Relaxed structures from a DFT study of an adatom of N on free-standing monolayer 1T-ZrS2

They can include metastable forms and reference structures, such as a clean host or a free molecule. Learned potentials proposed many of the starting structures, and made any amorphous part.

A slab (NS72Zr36, charge +1), relaxed in HSE06:
109
Lattice="22.0655 0 0 -11.0328 19.1093 0 0 0 19" pbc="T T F"
S 11.036 16.864 7.596
S 1.812 1.127 7.739
S 5.548 1.107 7.838
S 20.129 1.13 7.789
S 14.638 4.286 7.837
S 3.831 4.371 7.778
S 12.869 13.749 7.802
S -5.496 13.776 7.846
S -7.327 16.983 7.753
S -3.645 16.981 7.846
S 7.277 17.02 7.85
S 16.591 0.991 7.908
S 9.212 1.077 7.89
S 12.873 1.051 7.895
S 7.367 4.286 7.927
S 11.007 4.269 7.896
S 18.36 4.282 7.86
S -1.832 7.404 7.949
S 9.174 7.448 7.948
S 12.847 7.448 7.9
S 16.562 7.429 7.905
S -3.659 10.595 7.912
S 11.01 10.609 7.902
S 14.711 10.595 7.873
S -1.814 13.789 7.917
S 5.504 13.792 7.943
S 9.163 13.778 7.854
S 0.017 16.974 7.921
S 3.66 16.979 7.925
S -0.039 4.159 7.982
S 1.852 7.43 7.974
S 5.528 7.458 7.981
S 0.008 10.607 7.953
S 3.683 10.618 7.983
S 7.344 10.623 7.955
S 1.842 13.797 7.965
Zr 10.99 18.96 8.875
Zr 2.102 3.326 9.008
Zr 16.485 3.157 9.181
Zr -9.169 15.884 9.164
Zr -5.505 15.915 9.232
Zr 9.165 15.982 9.18
Zr -7.361 19.094 9.173
Zr 14.727 0.013 9.322
Zr 9.232 3.191 9.338
Zr 12.862 3.187 9.311
Zr 20.063 3.179 9.298
Zr 14.697 6.378 9.325
Zr 12.864 9.565 9.33
Zr 16.538 9.56 9.328
Zr -3.671 12.733 9.321
Zr 14.713 12.727 9.273
Zr 11.022 12.761 9.293
Zr -1.829 15.919 9.338
Zr 5.518 15.937 9.321
Zr -3.669 19.09 9.261
Zr 0.008 19.099 9.333
Zr 5.626 3.176 9.355
Zr -0.012 6.347 9.372
Zr 7.378 6.393 9.419
Zr 11.036 6.389 9.354
Zr 18.342 6.387 9.397
Zr 3.722 6.467 9.433
Zr -1.839 9.542 9.367
Zr 1.824 9.566 9.387
Zr 5.541 9.602 9.416
Zr 9.205 9.575 9.378
Zr 0 12.744 9.39
Zr 3.671 12.754 9.404
Zr 7.366 12.77 9.364
Zr 1.846 15.933 9.394
Zr 7.463 19.064 9.481
N 9.316 17.982 10.028
S -9.297 18.07 10.497
S 3.596 2.133 10.61
S 11.032 14.946 10.632
S 14.703 2.143 10.723
S 18.24 2.225 10.727
S 1.873 5.175 10.701
S 16.505 5.282 10.73
S -5.536 11.693 10.741
S 12.873 11.715 10.727
S -7.383 14.898 10.654
S -3.717 14.879 10.727
S 7.43 14.943 10.733
S -5.576 18.061 10.654
S -1.867 18.057 10.745
S 7.357 2.09 10.764
S 11.034 2.125 10.766
S -1.851 5.247 10.777
S 5.525 5.282 10.807
S 9.215 5.298 10.802
S 12.872 5.304 10.76
S -3.697 8.495 10.796
S -0.008 8.455 10.81
S 7.374 8.514 10.837
S 11.047 8.507 10.791
S 14.702 8.503 10.758
S -1.861 11.672 10.789
S 1.83 11.677 10.83
S 5.54 11.712 10.832
S 9.221 11.723 10.78
S -0.021 14.873 10.805
S 3.697 14.886 10.81
S 5.549 18.048 10.796
S 1.843 18.073 10.784
S 3.676 8.507 10.856
S -0.565 1.505 10.981
S 9.274 18.922 11.404

A slab (NS72Zr36, net moment 1 μB), relaxed in HSE06:
109
Lattice="22.0655 0 0 -11.0328 19.1093 0 0 0 19" pbc="T T F"
S 1.869 1.08 7.579
S 5.538 1.057 7.611
S 3.683 4.268 7.612
S 7.385 4.265 7.635
S 9.218 1.063 7.662
S 12.904 1.065 7.737
S 20.09 1.087 7.724
S -0.039 4.26 7.668
S 11.074 4.262 7.709
S -1.871 7.43 7.735
S 1.822 7.445 7.669
S 5.528 7.452 7.663
S 9.227 7.461 7.71
S -3.696 10.605 7.746
S -0.017 10.615 7.709
S 3.677 10.636 7.702
S 7.374 10.644 7.739
S -5.532 13.774 7.732
S -1.847 13.787 7.709
S 1.844 13.804 7.73
S -7.361 16.946 7.665
S 10.986 16.856 7.723
S -3.673 16.965 7.668
S 0.017 16.976 7.702
S 14.76 4.235 7.792
S 18.356 4.247 7.787
S 12.901 7.448 7.769
S 16.55 7.429 7.784
S 14.71 10.617 7.782
S 11.047 10.665 7.792
S 12.856 13.772 7.785
S 5.522 13.851 7.802
S 3.724 16.966 7.801
S 16.668 1.008 7.915
S 9.205 13.932 7.916
S 7.372 16.996 7.997
Zr 3.648 0.005 9.033
Zr 1.829 3.155 9.035
Zr 5.514 3.183 9.021
Zr 10.941 19.057 8.957
Zr 7.351 0.004 9.069
Zr 11.048 -0.001 9.125
Zr 9.199 3.183 9.087
Zr 0.006 6.366 9.125
Zr 3.679 6.364 9.071
Zr 7.356 6.375 9.088
Zr 1.843 9.553 9.123
Zr 5.523 9.569 9.126
Zr 0.002 12.741 9.142
Zr -5.517 15.931 9.122
Zr -1.839 15.929 9.122
Zr -1.815 3.168 9.155
Zr 12.885 3.176 9.172
Zr 11.039 6.373 9.158
Zr 14.722 6.36 9.22
Zr 18.392 6.353 9.221
Zr -1.84 9.55 9.163
Zr 9.193 9.571 9.174
Zr 12.87 9.569 9.218
Zr 16.547 9.553 9.215
Zr -3.681 12.74 9.162
Zr 3.685 12.737 9.175
Zr 7.375 12.784 9.201
Zr 14.699 12.752 9.217
Zr 1.84 15.932 9.175
Zr -9.196 15.954 9.151
Zr 3.726 19.105 9.199
Zr 16.573 3.141 9.263
Zr 11.007 12.783 9.261
Zr 5.511 15.922 9.351
Zr 9.202 16.089 9.537
Zr 7.502 19.033 9.538
N 9.508 18.229 10.129
S 0.051 2.094 10.491
S 3.685 2.127 10.469
S 7.338 2.131 10.495
S 1.862 5.285 10.504
S 5.515 5.288 10.496
S 9.173 5.296 10.543
S 3.675 8.469 10.537
S -9.192 18.104 10.489
S -5.523 18.078 10.503
S -1.86 18.057 10.536
S 11.005 2.122 10.562
S -1.797 5.312 10.599
S 12.853 5.301 10.615
S -3.66 8.503 10.631
S 0.015 8.483 10.57
S 7.341 8.469 10.563
S 11.019 8.481 10.616
S 14.71 8.493 10.65
S 5.489 11.636 10.6
S -5.499 11.687 10.63
S -1.835 11.679 10.59
S 1.82 11.655 10.58
S -7.33 14.896 10.596
S -3.678 14.88 10.568
S -0.028 14.857 10.58
S 1.789 18.045 10.599
S 14.684 2.125 10.651
S 18.46 2.182 10.733
S 16.555 5.317 10.667
S 9.184 11.656 10.652
S 12.884 11.678 10.665
S 3.599 14.817 10.662
S 11.122 14.896 10.731
S 7.266 14.742 10.763
S 5.367 18.031 10.762
S 8.58 17.692 11.421

A slab (NS72Zr36, net moment 1 μB), relaxed in HSE06:
109
Lattice="22.0655 0 0 -11.0328 19.1093 0 0 0 19" pbc="T T F"
S 0 4.29 7.795
S -1.854 7.466 7.839
S 1.854 7.466 7.841
S 11.031 10.515 7.825
S 9.182 13.697 7.757
S 12.882 13.695 7.753
S 11.032 17.022 7.811
S 1.87 1.058 7.88
S 20.196 1.057 7.88
S 3.74 4.255 7.886
S 18.323 4.255 7.883
S 5.543 7.424 7.881
S 9.198 7.37 7.902
S 12.865 7.37 7.9
S 16.521 7.423 7.878
S -3.684 10.644 7.881
S 3.684 10.645 7.885
S 7.351 10.588 7.862
S 14.713 10.587 7.858
S 0 10.662 7.887
S -5.511 13.831 7.898
S -1.839 13.843 7.937
S 1.839 13.843 7.938
S 5.511 13.831 7.903
S -7.369 17.037 7.939
S 7.369 17.036 7.943
S 9.176 1.04 8.038
S 12.888 1.04 8.038
S 5.53 1.068 7.975
S 16.531 1.068 7.971
S 7.365 4.203 7.981
S 11.031 4.192 8
S 14.697 4.203 7.979
S -3.686 17.023 8.008
S 0 17.009 8.014
S 3.685 17.022 8.01
Zr 9.242 15.79 9.111
Zr 12.825 15.789 9.105
Zr -1.833 3.24 9.234
Zr 1.831 3.24 9.236
Zr 11.032 12.643 9.218
Zr 0.001 0.086 9.329
Zr 3.73 0.097 9.313
Zr 18.329 0.1 9.308
Zr -3.669 6.394 9.289
Zr -0.001 6.413 9.257
Zr 3.668 6.393 9.292
Zr 5.511 9.543 9.306
Zr 9.189 9.515 9.299
Zr 12.875 9.515 9.297
Zr 16.553 9.543 9.301
Zr -1.841 9.579 9.298
Zr 1.84 9.579 9.3
Zr -3.683 12.749 9.337
Zr 3.683 12.749 9.342
Zr 7.34 12.695 9.298
Zr 14.725 12.695 9.293
Zr 5.518 3.233 9.434
Zr 16.545 3.235 9.433
Zr 11.032 6.348 9.383
Zr 7.359 6.37 9.361
Zr 14.705 6.37 9.358
Zr 0 12.753 9.365
Zr -5.554 15.919 9.381
Zr -1.851 15.922 9.416
Zr 1.85 15.922 9.417
Zr 5.553 15.92 9.385
Zr 11.031 0.001 9.465
Zr 9.191 3.182 9.46
Zr 12.872 3.182 9.459
Zr -3.666 19.096 9.504
Zr 3.662 19.096 9.505
S 11.035 14.768 10.609
S -0.002 2.271 10.679
S -1.825 5.337 10.702
S 1.823 5.337 10.704
S -3.672 8.507 10.733
S -0.001 8.504 10.718
S 3.67 8.507 10.737
S 9.211 11.657 10.706
S 12.855 11.657 10.704
S -7.455 14.846 10.696
S 7.454 14.847 10.701
S 3.614 2.143 10.778
S 18.449 2.143 10.775
S 9.183 5.333 10.842
S 12.882 5.334 10.84
S 5.481 5.35 10.806
S 16.583 5.351 10.804
S 7.35 8.505 10.76
S 11.033 8.503 10.759
S 14.715 8.505 10.757
S -5.538 11.674 10.752
S -1.851 11.677 10.772
S 1.848 11.677 10.773
S 5.537 11.674 10.757
S -3.719 14.853 10.81
S -0.001 14.854 10.833
S 3.718 14.854 10.814
S -5.622 18.053 10.839
S 5.621 18.057 10.838
S 7.324 2.141 10.884
S 11.032 2.126 10.895
S 14.74 2.143 10.883
S -9.454 17.752 10.917
S 9.463 17.753 10.923
S -1.851 18.03 10.905
S 1.848 18.031 10.907
N 11.038 18.435 11.247

A slab (NS72Zr36, charge -1), relaxed in HSE06:
109
Lattice="22.0655 0 0 -11.0328 19.1093 0 0 0 19" pbc="T T F"
S 9.186 1.064 7.621
S 12.872 1.059 7.603
S 16.557 1.052 7.649
S 7.327 4.235 7.648
S 11.021 4.249 7.606
S 14.713 4.244 7.603
S 18.396 4.247 7.646
S -1.828 7.421 7.62
S 1.831 7.417 7.628
S 5.511 7.423 7.622
S 9.186 7.435 7.617
S 12.863 7.439 7.607
S 16.549 7.433 7.603
S -3.677 10.616 7.595
S 0.001 10.611 7.591
S 3.678 10.616 7.597
S 7.359 10.624 7.623
S 14.703 10.622 7.622
S -5.526 13.811 7.632
S -1.842 13.803 7.591
S 1.844 13.803 7.591
S 5.525 13.816 7.629
S -3.691 16.989 7.631
S 0.001 16.984 7.594
S 3.694 16.981 7.62
S 5.509 1.07 7.695
S 0.025 4.227 7.702
S 3.652 4.213 7.714
S 11.028 10.644 7.65
S 9.21 13.837 7.713
S 12.858 13.797 7.692
S -7.379 17.003 7.738
S 7.384 16.976 7.702
S 20.28 1.03 7.841
S 1.764 1.015 7.917
S 11.037 17.075 7.915
Zr 11.038 0 9.03
Zr 12.874 3.18 9.026
Zr 11.035 6.367 9.044
Zr 14.715 6.369 9.028
Zr -5.514 9.548 9.031
Zr -1.843 9.553 9.033
Zr 1.836 9.552 9.034
Zr 5.51 9.558 9.039
Zr -3.677 12.741 9.034
Zr 0.002 12.739 9.017
Zr 3.679 12.743 9.034
Zr -1.839 15.925 9.035
Zr 1.838 15.929 9.034
Zr 14.728 -0.001 9.057
Zr 18.427 0.014 9.126
Zr 20.232 3.145 9.12
Zr 5.518 3.199 9.142
Zr 9.195 3.179 9.052
Zr 16.553 3.182 9.058
Zr -3.669 6.355 9.057
Zr -0.017 6.365 9.098
Zr 3.662 6.364 9.064
Zr 7.353 6.373 9.055
Zr 9.19 9.554 9.056
Zr 12.875 9.555 9.055
Zr -7.345 12.739 9.087
Zr 11.021 12.733 9.146
Zr 7.351 12.755 9.065
Zr -5.52 15.927 9.105
Zr 5.514 15.941 9.1
Zr 12.843 15.884 9.144
Zr -3.678 19.099 9.086
Zr 3.69 0.047 9.157
Zr 1.804 3.184 9.227
Zr 9.18 15.953 9.22
Zr -10.938 19.056 9.693
S 7.39 2.125 10.523
S 11.041 2.122 10.473
S 14.689 2.132 10.482
S 5.525 5.341 10.523
S 9.2 5.312 10.482
S 12.872 5.307 10.465
S 16.531 5.321 10.482
S -1.867 5.371 10.526
S -3.68 8.512 10.472
S -0.003 8.526 10.484
S 3.675 8.515 10.479
S 7.348 8.496 10.485
S 11.031 8.485 10.483
S 14.715 8.486 10.474
S 12.888 11.647 10.524
S -5.49 11.661 10.483
S -1.83 11.681 10.459
S 1.832 11.682 10.46
S 5.496 11.669 10.479
S 9.169 11.654 10.524
S -7.292 14.801 10.55
S -3.642 14.842 10.488
S 3.648 14.848 10.485
S 0.002 14.853 10.46
S -1.81 18.033 10.482
S 1.822 18.04 10.471
S 5.45 18.04 10.528
S 3.715 2.134 10.619
S 18.337 2.153 10.551
S 1.847 5.389 10.561
S 7.292 14.815 10.56
S 11.044 14.827 10.615
S -5.427 18.02 10.553
S -0.048 2.373 10.711
S 8.964 17.959 10.714
S -8.826 17.829 10.825
N -10.139 18.647 11.409

A slab (NS72Zr36, net moment 1 μB), relaxed in HSE06:
109
Lattice="22.0655 0 0 -11.0328 19.1093 0 0 0 19" pbc="T T F"
S 5.542 1.102 7.611
S 9.193 1.071 7.619
S 12.878 1.065 7.613
S 16.567 1.053 7.647
S 7.351 4.248 7.642
S 14.719 4.243 7.623
S 18.403 4.237 7.645
S 11.033 4.251 7.628
S -1.835 7.424 7.615
S 1.832 7.429 7.615
S 5.523 7.431 7.622
S 9.198 7.43 7.63
S 12.869 7.431 7.63
S 16.549 7.427 7.613
S -3.681 10.614 7.597
S -0.002 10.616 7.596
S 3.678 10.618 7.605
S 7.36 10.613 7.625
S 11.03 10.619 7.645
S 14.701 10.614 7.622
S -5.532 13.805 7.612
S -1.843 13.803 7.587
S 1.839 13.803 7.598
S 5.517 13.809 7.62
S 12.849 13.756 7.608
S -3.687 16.998 7.612
S 0.002 16.99 7.596
S 3.688 16.986 7.618
S 0.007 4.236 7.654
S 3.679 4.239 7.658
S 9.2 13.804 7.664
S -7.385 17.005 7.662
S 7.367 16.985 7.661
S 1.768 1.022 7.788
S 20.305 1.016 7.811
S 11.027 17.067 7.785
Zr 11.053 0.002 9.032
Zr 3.763 0.089 8.979
Zr 3.663 6.381 9.043
Zr -5.507 9.537 9.035
Zr -1.84 9.555 9.033
Zr 1.834 9.557 9.037
Zr 5.508 9.559 9.044
Zr -3.674 12.743 9.02
Zr 0.002 12.739 9.026
Zr 3.674 12.742 9.039
Zr 12.835 15.806 8.969
Zr -1.839 15.92 9.019
Zr 1.838 15.925 9.035
Zr 18.417 0.007 9.11
Zr 1.825 3.198 9.117
Zr 5.53 3.233 9.112
Zr 9.205 3.188 9.068
Zr 12.88 3.181 9.051
Zr 16.556 3.182 9.068
Zr 20.237 3.156 9.105
Zr -3.665 6.355 9.058
Zr -0.01 6.369 9.069
Zr 7.361 6.382 9.062
Zr 11.042 6.365 9.071
Zr 14.718 6.365 9.052
Zr 9.186 9.544 9.064
Zr 12.874 9.544 9.071
Zr -7.329 12.709 9.072
Zr 7.338 12.746 9.05
Zr 10.999 12.704 9.115
Zr -5.524 15.929 9.058
Zr 5.512 15.934 9.077
Zr 9.175 15.93 9.121
Zr -3.636 19.103 9.071
Zr 3.696 19.106 9.059
Zr -10.956 19.064 9.484
S 3.71 2.107 10.52
S 7.373 2.121 10.502
S 11.041 2.115 10.484
S 14.704 2.122 10.491
S 18.366 2.138 10.536
S -1.846 5.348 10.511
S 5.516 5.335 10.51
S 9.196 5.311 10.498
S 12.878 5.304 10.49
S 16.548 5.315 10.491
S 1.85 5.352 10.511
S -3.676 8.507 10.474
S -0.002 8.513 10.477
S 3.671 8.506 10.477
S 7.347 8.497 10.494
S 11.031 8.489 10.5
S 14.722 8.49 10.486
S -5.5 11.676 10.478
S -1.842 11.685 10.459
S 1.829 11.683 10.467
S 5.5 11.675 10.481
S 9.172 11.665 10.514
S 12.883 11.665 10.504
S 7.323 14.831 10.518
S 11.067 14.844 10.518
S -7.362 14.851 10.47
S -3.672 14.86 10.463
S -0.008 14.862 10.459
S 3.657 14.854 10.481
S -1.826 18.036 10.476
S 1.827 18.041 10.474
S 5.478 18.036 10.515
S -5.504 18.06 10.475
S 0.01 2.296 10.62
S 9.052 17.955 10.624
S -8.955 17.909 10.754
N -10.241 18.669 11.413

A slab (NS72Zr36, charge +2, net moment 1 μB), relaxed in rev-vdW-DF2:
109
Lattice="21.9866 0 0 -10.9933 19.041 0 0 0 19" pbc="T T F"
S 1.85 1.127 7.618
S 20.105 1.136 7.599
S 10.966 16.776 7.592
S 16.41 1.085 7.727
S -7.302 16.9 7.692
S 7.318 16.862 7.741
S 5.548 1.13 7.791
S 18.241 4.286 7.813
S 3.814 4.358 7.792
S -5.501 13.699 7.829
S 12.791 13.667 7.842
S -3.638 16.924 7.786
S 0.006 16.926 7.843
S 3.645 16.917 7.83
S 9.177 1.111 7.863
S 12.808 1.089 7.858
S -0.018 4.177 7.875
S 14.594 4.277 7.881
S -1.84 7.377 7.924
S 16.474 7.397 7.942
S -3.669 10.536 7.909
S 0.01 10.546 7.926
S 14.628 10.54 7.935
S -1.819 13.719 7.863
S 1.845 13.717 7.901
S 5.515 13.707 7.928
S 9.144 13.75 7.943
S 7.345 4.295 7.962
S 10.967 4.286 7.95
S 1.863 7.399 7.964
S 5.518 7.428 8.031
S 9.15 7.438 8.047
S 12.79 7.427 7.992
S 3.691 10.558 7.989
S 7.34 10.583 8.035
S 10.962 10.577 8.014
Zr 10.997 18.931 8.758
Zr 18.243 0.003 8.997
Zr 2.065 3.289 9
Zr 19.995 3.184 9.142
Zr -9.121 15.842 9.139
Zr -7.304 19.027 9.107
Zr -5.479 15.851 9.198
Zr -3.656 19.022 9.233
Zr 16.409 3.195 9.275
Zr -0.004 6.323 9.35
Zr -7.326 12.687 9.324
Zr -3.661 12.682 9.311
Zr -1.83 15.853 9.278
Zr 1.817 15.855 9.301
Zr 5.465 15.87 9.263
Zr 9.149 15.914 9.289
Zr -0.017 19.035 9.297
Zr 3.617 19.03 9.281
Zr 5.591 3.165 9.382
Zr 9.187 3.184 9.389
Zr 12.801 3.18 9.355
Zr 14.628 6.369 9.408
Zr 18.296 6.377 9.4
Zr -1.831 9.51 9.37
Zr 1.818 9.525 9.401
Zr 16.477 9.529 9.382
Zr -0.006 12.687 9.355
Zr 3.655 12.696 9.399
Zr 7.332 12.722 9.449
Zr 10.986 12.714 9.414
Zr 3.698 6.427 9.48
Zr 7.343 6.368 9.505
Zr 10.985 6.366 9.477
Zr 9.164 9.54 9.518
Zr 12.814 9.537 9.458
Zr 5.515 9.558 9.487
N 9.245 18.082 10.056
S -9.263 18.039 10.445
S 18.276 2.028 10.601
S 3.564 2.087 10.608
S -5.561 17.996 10.631
S 5.589 18.043 10.64
S 1.829 5.124 10.719
S -1.838 5.157 10.741
S -3.695 14.836 10.714
S -7.351 14.88 10.672
S 11.009 14.961 10.716
S -1.859 17.978 10.725
S 1.839 17.986 10.747
S -0.372 1.639 10.843
S 7.319 2.053 10.794
S 10.995 2.081 10.805
S 14.665 2.089 10.753
S 16.485 5.23 10.8
S -3.664 8.448 10.838
S -0.015 8.407 10.826
S -1.848 11.637 10.796
S 1.813 11.647 10.838
S -5.498 11.664 10.793
S 12.845 11.699 10.847
S -0.014 14.828 10.765
S 3.677 14.865 10.776
S 7.358 14.941 10.779
S 5.482 5.238 10.879
S 9.168 5.253 10.908
S 12.839 5.257 10.862
S 3.636 8.47 10.916
S 11.01 8.474 10.937
S 14.673 8.464 10.868
S 5.488 11.688 10.9
S 9.174 11.707 10.911
S 7.321 8.477 10.955
S 9.635 18.889 11.408

A slab (NS128Zr64, charge +2, net moment 1 μB), relaxed in r2SCAN+rVV10:
193
Lattice="29.4268 0 0 -14.7134 25.4843 0 0 0 19" pbc="T T F"
S 1.857 1.134 7.644
S 27.543 1.14 7.625
S 14.688 23.224 7.606
S 23.83 1.082 7.741
S -11.006 23.34 7.708
S 5.57 1.123 7.803
S 25.679 4.299 7.838
S 3.815 4.364 7.805
S -9.196 20.129 7.84
S 16.521 20.097 7.849
S 11.024 23.305 7.762
S -7.324 23.36 7.805
S 9.227 1.105 7.889
S 12.882 1.093 7.932
S 16.54 1.085 7.928
S 20.202 1.075 7.884
S -0.017 4.187 7.918
S 22.01 4.286 7.887
S -7.363 16.95 7.936
S -3.672 16.957 7.947
S -5.504 20.151 7.877
S -1.827 20.157 7.916
S 1.848 20.155 7.945
S 12.855 20.178 7.95
S 7.331 23.348 7.865
S -3.659 23.367 7.88
S 0.006 23.364 7.912
S 3.669 23.355 7.91
S 7.386 4.301 7.967
S 11.044 4.294 7.994
S 14.701 4.284 7.994
S 18.356 4.281 7.956
S -1.84 7.418 7.975
S 1.859 7.433 8.005
S 23.902 7.44 7.973
S 5.537 7.458 8.048
S 16.531 7.462 8.039
S 20.203 7.457 7.994
S -3.675 10.6 8.004
S 0.005 10.603 8.017
S 18.37 10.627 8.049
S 22.056 10.613 8.011
S -5.52 13.775 7.99
S -1.831 13.775 8.002
S 1.85 13.78 8.034
S 20.214 13.783 8.011
S 18.368 16.947 7.959
S 0.012 16.96 7.976
S 3.692 16.963 8.01
S 7.371 16.969 8.043
S 14.685 16.982 8.028
S 5.524 20.145 7.956
S 9.205 20.135 7.954
S 9.202 7.466 8.075
S 12.866 7.467 8.069
S 3.694 10.614 8.062
S 7.37 10.63 8.098
S 11.032 10.638 8.114
S 14.697 10.637 8.091
S 5.532 13.791 8.075
S 9.203 13.808 8.105
S 12.864 13.815 8.104
S 16.529 13.801 8.059
S 11.038 16.99 8.062
Zr 14.725 25.374 8.765
Zr 25.662 0.007 9.001
Zr 2.074 3.298 9.024
Zr -12.829 22.267 9.143
Zr -11 25.466 9.12
Zr 27.426 3.197 9.171
Zr -9.169 22.28 9.203
Zr -7.33 25.464 9.24
Zr 18.362 -0.002 9.339
Zr 20.186 3.192 9.347
Zr 23.818 3.207 9.273
Zr -11.025 19.097 9.317
Zr -7.346 19.1 9.316
Zr -3.673 19.102 9.348
Zr -5.499 22.284 9.29
Zr -1.836 22.29 9.335
Zr 5.494 22.286 9.342
Zr 9.164 22.298 9.281
Zr 12.862 22.324 9.279
Zr -3.668 25.477 9.336
Zr 7.302 25.472 9.293
Zr 5.622 3.174 9.367
Zr 9.239 3.192 9.39
Zr 12.884 3.189 9.419
Zr 16.537 3.191 9.406
Zr -0.005 6.348 9.383
Zr 18.371 6.382 9.445
Zr 22.034 6.39 9.399
Zr 25.718 6.401 9.412
Zr -1.84 9.552 9.439
Zr 23.892 9.569 9.433
Zr -3.68 12.739 9.441
Zr 22.064 12.747 9.45
Zr -9.195 15.924 9.412
Zr -5.515 15.92 9.396
Zr -1.84 15.922 9.413
Zr 1.838 15.924 9.448
Zr -0.002 19.105 9.381
Zr 3.669 19.106 9.41
Zr 7.347 19.113 9.431
Zr 11.031 19.124 9.448
Zr 14.711 19.122 9.405
Zr 1.828 22.291 9.361
Zr -0.009 25.48 9.361
Zr 3.716 6.446 9.478
Zr 7.382 6.387 9.498
Zr 11.046 6.385 9.5
Zr 14.708 6.382 9.483
Zr 1.826 9.563 9.458
Zr 5.539 9.588 9.513
Zr 12.877 9.57 9.546
Zr 16.545 9.567 9.511
Zr 20.214 9.568 9.468
Zr -0.003 12.744 9.468
Zr 3.676 12.747 9.502
Zr 18.385 12.75 9.489
Zr 7.363 12.76 9.546
Zr 14.711 12.753 9.537
Zr 5.515 15.93 9.486
Zr 9.197 15.94 9.524
Zr 12.874 15.94 9.525
Zr 16.549 15.933 9.467
Zr 9.208 9.57 9.553
Zr 11.038 12.755 9.561
N 12.967 24.528 10.064
S -12.973 24.473 10.44
S 25.694 2.035 10.599
S 3.594 2.093 10.605
S -9.255 24.434 10.626
S 9.293 24.485 10.638
S 22.076 2.102 10.739
S 1.846 5.142 10.728
S -11.055 21.306 10.66
S -7.387 21.267 10.708
S 14.729 21.386 10.7
S -5.55 24.415 10.73
S 7.347 2.065 10.78
S 11.026 2.091 10.825
S 14.713 2.101 10.837
S 18.399 2.106 10.806
S -1.852 5.172 10.755
S 23.897 5.243 10.789
S 20.236 5.277 10.835
S -9.198 18.097 10.788
S -5.53 18.074 10.793
S -1.853 18.065 10.821
S 16.571 18.125 10.834
S -3.697 21.247 10.765
S -0.01 21.246 10.8
S 3.682 21.261 10.813
S 7.383 21.3 10.792
S 11.075 21.371 10.771
S -1.851 24.413 10.786
S 1.842 24.423 10.796
S 5.537 24.434 10.767
S -0.378 1.623 10.851
S 5.508 5.248 10.859
S 9.196 5.266 10.901
S 12.878 5.28 10.906
S 16.559 5.286 10.884
S -0.01 8.418 10.865
S -3.682 8.454 10.871
S 3.659 8.472 10.931
S 18.401 8.48 10.914
S 22.074 8.468 10.874
S -5.517 11.668 10.883
S -1.848 11.652 10.887
S 1.822 11.658 10.916
S 20.24 11.684 10.908
S -7.354 14.885 10.86
S -3.686 14.871 10.857
S -0.014 14.869 10.883
S 3.664 14.879 10.92
S 14.731 14.906 10.95
S 18.405 14.901 10.895
S 1.828 18.069 10.854
S 5.514 18.088 10.883
S 9.201 18.116 10.907
S 12.892 18.131 10.898
S 7.347 8.479 10.961
S 11.038 8.481 10.974
S 14.722 8.483 10.954
S 5.503 11.681 10.964
S 9.191 11.691 10.993
S 12.882 11.692 10.989
S 16.566 11.691 10.953
S 7.348 14.896 10.96
S 11.037 14.904 10.976
S 13.334 25.339 11.394

A slab (NS72Zr36, charge +1), relaxed in rev-vdW-DF2:
109
Lattice="21.9866 0 0 -10.9933 19.041 0 0 0 19" pbc="T T F"
S 9.147 13.64 7.728
S 12.842 13.64 7.73
S 0.001 4.28 7.78
S -1.853 7.436 7.834
S 1.854 7.435 7.833
S 10.994 10.475 7.817
S 10.994 16.99 7.767
S 1.868 1.062 7.862
S 20.12 1.062 7.862
S 3.744 4.238 7.89
S 18.244 4.238 7.89
S 9.172 7.333 7.926
S 12.817 7.333 7.926
S 5.534 7.391 7.89
S 16.454 7.391 7.891
S 7.329 10.546 7.851
S 14.659 10.547 7.852
S -3.676 10.605 7.867
S 0 10.628 7.867
S 3.677 10.605 7.866
S -5.489 13.784 7.884
S -1.831 13.803 7.928
S 1.831 13.803 7.927
S 5.49 13.784 7.882
S -7.322 16.987 7.908
S 7.323 16.988 7.906
S 5.513 1.069 8.004
S 16.476 1.069 8.004
S 7.344 4.182 8.013
S 10.994 4.176 8.04
S 14.644 4.182 8.013
S -3.668 16.978 8.01
S 0 16.963 8.02
S 3.669 16.978 8.009
S 9.143 1.044 8.076
S 12.845 1.044 8.075
Zr 9.202 15.745 9.057
Zr 12.786 15.746 9.059
Zr -1.827 3.231 9.232
Zr 1.829 3.231 9.232
Zr 10.994 12.611 9.215
Zr 0 0.098 9.312
Zr 3.7 0.085 9.341
Zr 18.29 0.083 9.342
Zr -3.654 6.37 9.309
Zr 0.001 6.392 9.264
Zr 3.656 6.37 9.308
Zr -5.492 9.51 9.317
Zr -1.833 9.546 9.297
Zr 1.834 9.546 9.296
Zr 5.493 9.51 9.315
Zr 9.159 9.486 9.313
Zr 12.829 9.486 9.313
Zr -3.667 12.705 9.336
Zr 3.668 12.705 9.334
Zr 7.313 12.653 9.296
Zr 14.674 12.653 9.298
Zr 7.333 6.347 9.398
Zr 10.994 6.327 9.435
Zr 14.655 6.347 9.399
Zr 0.001 12.709 9.367
Zr -5.53 15.858 9.386
Zr -1.843 15.867 9.432
Zr 1.844 15.867 9.431
Zr 5.532 15.858 9.384
Zr 10.994 0.003 9.508
Zr 5.497 3.213 9.487
Zr 9.159 3.17 9.52
Zr 12.829 3.17 9.519
Zr 16.491 3.213 9.487
Zr -3.658 19.025 9.55
Zr 3.66 19.025 9.548
S 10.993 14.746 10.598
S 0.001 2.263 10.698
S -1.811 5.315 10.726
S 1.812 5.315 10.726
S 0.001 8.476 10.738
S 9.182 11.631 10.72
S 12.805 11.631 10.721
S -7.443 14.802 10.704
S 7.443 14.801 10.702
S 3.581 2.128 10.819
S 18.407 2.128 10.819
S -3.653 8.482 10.764
S 3.654 8.482 10.763
S 7.324 8.485 10.799
S 10.994 8.489 10.805
S 14.664 8.485 10.8
S -5.517 11.64 10.771
S -1.843 11.635 10.785
S 1.844 11.635 10.785
S 5.518 11.64 10.77
S -3.71 14.792 10.836
S 3.711 14.792 10.834
S 5.454 5.339 10.851
S 9.146 5.322 10.904
S 12.841 5.321 10.904
S 16.534 5.338 10.851
S 0.001 14.793 10.861
S -9.393 17.697 10.895
S 9.392 17.697 10.893
S -5.613 17.975 10.874
S 5.614 17.974 10.873
S 7.292 2.127 10.954
S 10.994 2.11 10.969
S 14.696 2.127 10.954
S -1.844 17.953 10.953
S 1.846 17.953 10.952
N 10.992 18.391 11.272
